DFT results

According to r²SCAN+rVV10, Y6Sb5S (space group C2/m, #12) has an unscreened plasma energy of the conduction electrons of 3.06 eV, a lowest of the three principal unscreened plasma energies of 2.96 eV, a lowest-energy plasmon of 0.82 eV, a width of the transparency window above the plasmon of 0.11 eV, a percentage of solar radiation absorbed by an opaque slab of 62 % and a visible light transmittance of a 10 nm film of 36 %.

At the DFT-r2SCAN level, V5MoRu4 (space group P4/mmm, #123) shows an unscreened plasma energy of the conduction electrons of 4.83 eV, a lowest of the three principal unscreened plasma energies of 4.08 eV, a lowest-energy plasmon of 10.95 eV, a percentage of solar radiation absorbed by an opaque slab of 36 %, a visible light transmittance of a 10 nm film of 11 % and a width of the energy range where the principal components of Re ε differ in sign of 0.00 eV.

According to DFT-r2SCAN, Ba6PtAu5 (space group Cmmm) has an unscreened plasma energy of the conduction electrons of 4.63 eV, a lowest of the three principal unscreened plasma energies of 4.42 eV, a lowest-energy plasmon of 8.96 eV, a percentage of solar radiation absorbed by an opaque slab of 50 %, a visible light transmittance of a 10 nm film of 52 % and a width of the energy range where the principal components of Re ε differ in sign of 0.00 eV.

According to DFT-r2SCAN, Sc6Pd5Pt (space group Immm, #71) has an unscreened plasma energy of the conduction electrons of 5.73 eV, a lowest of the three principal unscreened plasma energies of 5.38 eV, a lowest-energy plasmon of 10.78 eV, a plasmonic FOM (−Re ε/Im ε) at 633 nm of 0.98, a percentage of solar radiation absorbed by an opaque slab of 37 % and a visible light transmittance of a 10 nm film of 59 %.

According to DFT-r2SCAN, RhAu6Zn12 (space group R-3m, #166) has an unscreened plasma energy of the conduction electrons of 4.75 eV, a lowest of the three principal unscreened plasma energies of 3.68 eV, a lowest-energy plasmon of 11.36 eV, a plasmonic FOM (−Re ε/Im ε) at 633 nm of 0.39, a percentage of solar radiation absorbed by an opaque slab of 30 % and a visible light transmittance of a 10 nm film of 16 %.

At the r²SCAN+U level, CrIrO4 (space group Cmmm, #65) shows an unscreened plasma energy of the conduction electrons of 2.49 eV, a lowest of the three principal unscreened plasma energies of 2.07 eV, a lowest-energy plasmon of 11.68 eV, a percentage of solar radiation absorbed by an opaque slab of 69 %, a visible light transmittance of a 10 nm film of 70 % and a width of the energy range where the principal components of Re ε differ in sign of 0.00 eV.

According to DFT-r2SCAN, NiRh5Zn6 (space group Immm) has an unscreened plasma energy of the conduction electrons of 6.01 eV, a lowest of the three principal unscreened plasma energies of 5.65 eV, a lowest-energy plasmon of 19.29 eV, a plasmonic FOM (−Re ε/Im ε) at 633 nm of 0.04, a percentage of solar radiation absorbed by an opaque slab of 37 % and a visible light transmittance of a 10 nm film of 27 %.

At the DFT-r2SCAN level, LaPdCuAl (space group R3m, #160) shows an unscreened plasma energy of the conduction electrons of 4.92 eV, a lowest of the three principal unscreened plasma energies of 3.19 eV, a lowest-energy plasmon of 12.18 eV, a plasmonic FOM (−Re ε/Im ε) at 633 nm of 0.60, a percentage of solar radiation absorbed by an opaque slab of 38 % and a visible light transmittance of a 10 nm film of 41 %.

At the DFT-r2SCAN level, TiTaC (space group C2/m, #12) shows an unscreened plasma energy of the conduction electrons of 4.17 eV, a lowest of the three principal unscreened plasma energies of 3.36 eV, a lowest-energy plasmon of 21.56 eV, a percentage of solar radiation absorbed by an opaque slab of 51 %, a visible light transmittance of a 10 nm film of 27 % and a width of the energy range where the principal components of Re ε differ in sign of 0.00 eV.

At the DFT-r2SCAN level, Mg2Ir3PtSn4 (space group P-4m2, #115) shows an unscreened plasma energy of the conduction electrons of 3.80 eV, a lowest of the three principal unscreened plasma energies of 3.17 eV, a lowest-energy plasmon of 14.98 eV, a plasmonic FOM (−Re ε/Im ε) at 633 nm of 0.04, a percentage of solar radiation absorbed by an opaque slab of 42 % and a visible light transmittance of a 10 nm film of 23 %.

At the DFT-r2SCAN level, TaVCrRu (space group F-43m) shows an unscreened plasma energy of the conduction electrons of 3.34 eV, a lowest-energy plasmon of 10.95 eV, a plasmonic FOM (−Re ε/Im ε) at 633 nm of 0.10, a percentage of solar radiation absorbed by an opaque slab of 35 %, a visible light transmittance of a 10 nm film of 12 % and an average interband dielectric loss factor ε″ over the 800–2500 nm band of 62.

According to DFT-r2SCAN, Au6In2Ga (space group P-3m1, #164) has an unscreened plasma energy of the conduction electrons of 5.54 eV, a lowest of the three principal unscreened plasma energies of 5.01 eV, a lowest-energy plasmon of 10.41 eV, a plasmonic FOM (−Re ε/Im ε) at 633 nm of 0.86, a percentage of solar radiation absorbed by an opaque slab of 33 % and a visible light transmittance of a 10 nm film of 32 %.

At the DFT-r2SCAN level, K2Cu2MgSe4 (space group C2/m, #12) shows an unscreened plasma energy of the conduction electrons of 2.32 eV, a lowest of the three principal unscreened plasma energies of 1.09 eV, a lowest-energy plasmon of 1.72 eV, a width of the transparency window above the plasmon of 0.23 eV, a percentage of solar radiation absorbed by an opaque slab of 71 % and a visible light transmittance of a 10 nm film of 86 %.

According to DFT-r2SCAN, Y8CN3S4 (space group R-3m, #166) has an unscreened plasma energy of the conduction electrons of 4.39 eV, a lowest of the three principal unscreened plasma energies of 3.85 eV, a lowest-energy plasmon of 1.82 eV, a width of the transparency window above the plasmon of 0.00 eV, a percentage of solar radiation absorbed by an opaque slab of 60 % and a visible light transmittance of a 10 nm film of 74 %.

According to DFT-r2SCAN, YScPdAu (space group F-43m, #216) has an unscreened plasma energy of the conduction electrons of 6.02 eV, a lowest-energy plasmon of 11.97 eV, a plasmonic FOM (−Re ε/Im ε) at 633 nm of 0.69, a percentage of solar radiation absorbed by an opaque slab of 39 %, a visible light transmittance of a 10 nm film of 55 % and an average interband dielectric loss factor ε″ over the 800–2500 nm band of 11.

At the DFT-r2SCAN level, Y4PdGa12 (space group Im-3m, #229) shows an unscreened plasma energy of the conduction electrons of 3.68 eV, a lowest-energy plasmon of 14.43 eV, a plasmonic FOM (−Re ε/Im ε) at 633 nm of 0.19, a percentage of solar radiation absorbed by an opaque slab of 33 %, a visible light transmittance of a 10 nm film of 15 % and an average interband dielectric loss factor ε″ over the 800–2500 nm band of 59.